First-principles data

| Formula | Space group | Method | Result |
|---|---|---|---|
| Ca3SbP | Cm | r2SCAN+rVV10 | mean Ca Bader volume 16.2 Å3; mean Sb Bader volume 59.2 Å3; mean P Bader volume 47.3 Å3 |
| Sr<sub>4</sub>CrRe<sub>2</sub>O<sub>12</sub> | #166 | r2SCAN+U | mean Sr Bader volume 15.5 Å3; mean Cr Bader volume 7.4 Å3; mean Re Bader volume 8.8 Å3; mean O Bader volume 12.2 Å3 |
| MgZrPdCu | #216 | r²SCAN | mean Mg Bader volume 5.7 Å3; mean Zr Bader volume 14.7 Å3; mean Pd Bader volume 26.3 Å3; mean Cu Bader volume 20.4 Å3 |
| MgIn<sub>4</sub> | #87 | r²SCAN | mean Mg Bader volume 9.0 Å3; mean In Bader volume 28.8 Å3 |
| Zr<sub>3</sub>Ir | #121 | r²SCAN | mean Zr Bader volume 17.9 Å3; mean Ir Bader volume 29.5 Å3 |
| LaRuGa | C2/m | r²SCAN | mean La Bader volume 22.7 Å3; mean Ru Bader volume 21.9 Å3; mean Ga Bader volume 20.7 Å3 |
| YRu<sub>6</sub>P<sub>4</sub> | #187 | r²SCAN | mean Y Bader volume 13.4 Å3; mean Ru Bader volume 14.4 Å3; mean P Bader volume 13.3 Å3 |
| ZrMo<sub>2</sub> Laves phase | - | r²SCAN | mean Zr Bader volume 14.9 Å3; mean Mo Bader volume 20.0 Å3 |